First-principles data

Ti2CoCu (I4/mmm) by r2SCAN (remark: doubtful; without LO-TO splitting) => highest Γ-point phonon frequency 280 1/cm
C5H4Br2OS2 (C2/c) by MACE-MPA-0+D3(BJ) (machine-learned potential) (remark: without LO-TO splitting) => highest Γ-point phonon frequency 3136 1/cm
PbGeAs2 (I-42d) by PBEsol (remark: without LO-TO splitting) => highest Γ-point phonon frequency 266 1/cm
C8Br8O2Te2 (P-1) by rVV10 (remark: without LO-TO splitting) => highest Γ-point phonon frequency 1570 1/cm
AlW8 (I4/mmm) by EAM (force field) (remark: without LO-TO splitting) => highest Γ-point phonon frequency 300 1/cm
TiMnIrGe (F-43m) by HISS (remark: without LO-TO splitting) => highest Γ-point phonon frequency 303 1/cm
CaIn3 (Pm-3m) by MACE-MPA-0 (machine-learned potential) (remark: without LO-TO splitting) => highest Γ-point phonon frequency 159 1/cm
LaCoSn (P4/nmm) by LDA (remark: without LO-TO splitting) => highest Γ-point phonon frequency 202 1/cm
Ni3Al3Si (R-3m) by PET-OMat-S (machine-learned potential) (remark: without LO-TO splitting) => highest Γ-point phonon frequency 415 1/cm
KSnP (P63mc) by PET-MAD-S 1.6 (machine-learned potential) (remark: without LO-TO splitting) => highest Γ-point phonon frequency 305 1/cm
Nb2V2Cr6CoNi (P2/m) by MACE-MPA-0 (machine-learned potential) (remark: without LO-TO splitting) => highest Γ-point phonon frequency 272 1/cm
BaMgAl3 (I-4m2) by PBEsol (remark: without LO-TO splitting) => highest Γ-point phonon frequency 319 1/cm
Hg2CdSTe2 (I-4m2) by r2SCAN (remark: without LO-TO splitting) => highest Γ-point phonon frequency 214 1/cm
YHf4Ni5 (P4/mmm) by PET-OMat-S (machine-learned potential) (remark: without LO-TO splitting) => highest Γ-point phonon frequency 173 1/cm
TlRhS2 (R3m) by PBEsol (remark: without LO-TO splitting) => highest Γ-point phonon frequency 309 1/cm
Ba2ZnGa (Imm2) by PET-OMat-S (machine-learned potential) (remark: without LO-TO splitting) => highest Γ-point phonon frequency 151 1/cm